Simulation summary

fcc Al(100) contact on spinel ZnCr2O4(100) by r2SCAN+rVV10 with HSE06 band edges (remark: this method failed a lab check: a barrier's change between two metals on one substrate) → electron Schottky barrier 1.83 eV, hole Schottky barrier 2.43 eV
tetragonal zirconia-structured ZrO2(001) with an AgMg(110) overlayer by r2SCAN+rVV10 with HSE06 band edges → electron Schottky barrier 0.707 eV
cubic VN(100) contact on hexagonal BN(0001) by r2SCAN+rVV10 with HSE06 band edges (remark: this method failed a lab check: a barrier's change between two metals on one substrate) → electron Schottky barrier 2.20 eV, hole Schottky barrier 3.32 eV
tetragonal NbPd3(101) contact on trigonal Te(10-10) by r2SCAN+rVV10 with HSE06 band edges (remark: this method failed a lab check: a barrier's change between two metals on one substrate) → electron Schottky barrier 0.221 eV, hole Schottky barrier 0.190 eV
tetragonal MnIr(101) contact on orthorhombic Ca2Sn(100), fit 2 by r2SCAN+rVV10 with HSE06 band edges (remark: this method failed a lab check: a barrier's change between two metals on one substrate) → electron Schottky barrier 0.265 eV, hole Schottky barrier 0.115 eV
D03 Fe3Si(111) contact on cubic BaF2(111) by r2SCAN+rVV10 with HSE06 band edges (remark: this method failed a lab check: a barrier's change between two metals on one substrate) → electron Schottky barrier 2.18 eV, hole Schottky barrier 6.66 eV
hexagonal NbN(10-10) contact on xenotime TbPO4(100) by r2SCAN+rVV10 with HSE06 band edges (remark: this method failed a lab check: a barrier's change between two metals on one substrate; 4f levels left out) → electron Schottky barrier 4.38 eV, hole Schottky barrier 3.52 eV
monolayer ZrSe2/Cd(0001) by r2SCAN+rVV10 with HSE06 band edges (remark: this method failed a lab check: a barrier's change between two contacts, against spectra) → electron Schottky barrier 0.211 eV, hole Schottky barrier 0.832 eV